Computed values

[HSE] Ti₃Nb₃Al₂C₄ (space group P3̄m1): energy of formation = -0.8 eV per atom
[r²SCAN] CsCdP (space group P6̄m2) (remark: without LO-TO splitting): top optical phonon = 264 cm⁻¹